{"formula": "S on Si's site with added H near the interface of pseudomorphic Si0.75Ge0.25 on Si(001)", "case": "3.3 Å into the Si0.75Ge0.25 from interface 1", "xc": "TASK", "remark": "one site in one model; shallow levels aren't counted", "most stable defect charge state with the Fermi energy at the valence-band maximum of Si0.75Ge0.25 [e]": 1, "most stable defect charge when the Fermi energy is at the bottom of the Si0.75Ge0.25 conduction band [e]": 0.00}